First-principles data

When NbWMo2Se8 (Pmm2, #25) (-1.5% biaxial strain in the (010) plane) is calculated with PBE+D3(BJ), the lattice parameter along the a axis is 3.264 Å, the unit-cell parameter b is 12.66 Å, the c-axis lattice parameter is 5.658 Å, the mass per unit volume is 7.816 g cm⁻³, the mean nearest-neighbour distance is 2.529 Å and the minimum distance from W to its nearest neighbors is 2.525 Å. We ran LDA on Ge3Si3N8 (R3, #146) (+1.6% biaxial strain in the (0001) plane, other dimensions held) and found that its hole effective mass m_h* harmonically averaged over directions is 1.372 mₑ and its mean in-plane stress σ_∥ (positive = tensile) is 9.051 GPa. When copper thiophosphate (Pm, #6) (+0.8% biaxial strain in the (001) plane) is calculated with GGA-PBEsol, the N(E) within ~0.2 eV of E_F is 0.387 states/eV per atom and the strain energy is 0.958 meV atom⁻¹. When WMoSe4 (P-6m2, #187) (-0.8% biaxial strain in the (0001) plane) is calculated with rev-vdW-DF2, the lattice strain Δd/d_0 of the (0001) planes is 0.374 %. We ran LDA on WMoO6 (P4/mmm, #123) (at 5 GPa) (remark: doubtful) and found that its N(E) within ~0.2 eV of E_F is 0.095 states/eV per atom. When TlI (Fm-3m) (+1% biaxial strain in the (001) plane) is calculated with GGA-PBE (remark: without LO-TO splitting), the highest optical phonon frequency at Γ is 43 cm-1. In the lab, unstrained TlI (CsCl type, Pm-3m) shows a zone-centre TO phonon of 52 cm⁻¹. When Zn6GaAl3O12 (Cm, #8) (-1% uniaxial strain along [001]) is calculated with GGA-PBE, the V/N is 11.0 Å3/atom. We ran MACE-MPA-0 (machine-learned potential) on Sc3Zn2InO8 (Cm, #8) (+1.5% biaxial strain in the (010) plane) and found that its strain energy is 3.564 meV atom⁻¹ and its mean in-plane stress σ_∥ (positive = tensile) is 2.969 GPa. When Co3RhAl4 (Im-3m, #229) is calculated with GGA-PBE, the V/N is 12.1 Å3/atom. When cubic perovskite cesium cadmium fluoride (Pm-3m, #221) is calculated with PET-OMat-S (machine-learned potential), the V/N is 19.0 Å3/atom. When Mg3Ge2O7 (Cmc21) is calculated with GGA-PBEsol, the hole effective mass m_h* harmonically averaged over directions is 3.917 mₑ. When ThAl2 (P6/mmm, #191) (-1.2% uniaxial strain along [0001]) is calculated with MACE-MPA-0 (machine-learned potential), the lowest zone-centre optic mode frequency (negative when imaginary) is 145.2 cm-1.